First-principles data

According to DD-PBE0 on HSE06 geometries, hafnium-site tin adjacent to oxygen-site sulfur in monoclinic HfO2 (charge +1, spin 1/2, on the O site with 3 Hf at a mean 2.08 Å, about C1 symmetry, nucleus: Hf with 6 O at 2.06 to 2.18 Å and 1 S at 2.48 Å, 2.48 Å from the atom with the most spin) (remark: this charge is never the stable one) has a Voronoi atomic spin population ρ of -0.002 electrons.